| Compound | Space group | Case | Method | Remark | Result |
|---|---|---|---|---|---|
| CrRhP | P-62m | - | DFT (r2SCAN) | - | modulus of rigidity 85 GPa; Young's modulus of elasticity 221 GPa |
| MgTaN2 | Pnnm | spin-restricted | DFT (r2SCAN) | - | density ρ 9.38 g/cm³; E_coh 6.15 eV atom⁻¹ |
| Rb8Cu3Pd9S16 | P2/m | - | r2SCAN+rVV10 | the magnetic order is undecided | magnetization M 0.03 μB per atom |
| Y2BO3N | P3m1 | - | DFT (r2SCAN) | - | cell volume per atom 14.0 Å³ per atom |
| CuVF4 | Cmmm | - | r2SCAN+U | the magnetic order is undecided | maximum atomic magnetic moment μ_max 1.88 μ_B; unsigned degree of spin polarisation at EF 100 %; energy by which FM order is favored over the best competing order -28 meV per magnetic atom |
| TlFeO(CO3) | Pca21 | - | hybrid DFT (HSE06) | - | theoretical bandgap energy 3.28 eV |
| SrRuO3 | Pnma | - | DFT (r2SCAN) | - | heat of formation -2.05 eV atom⁻¹ |
| ZrP2S6 | P4_2/m | - | G₀W₀@r2SCAN, before the exciton | - | one-shot GW bandgap before subtracting the exciton binding energy 2.91 eV |
| Al9P | Pm | - | DFT (r2SCAN) | - | density ρ 2.58 g/cm³; decomposition energy ΔEd (compound minus competing phases) 144 meV/atom; E_coh 3.58 eV atom⁻¹; DOS at EF 0.28 per eV per atom |
| V2W2O9 | R-3c | - | hybrid DFT (HSE06) | - | cell volume per atom 10.7 Å³ per atom |
| Ge2IrO6 | P-42_1m | - | DFT (r2SCAN) | - | heat of formation -1.52 eV atom⁻¹ |
| Ga2Si | C2 | - | DFT (r2SCAN) | - | density ρ 4.64 g/cm³; decomposition energy ΔEd (compound minus competing phases) 68 meV/atom; E_coh 3.38 eV atom⁻¹; DOS at EF 0.18 per eV per atom |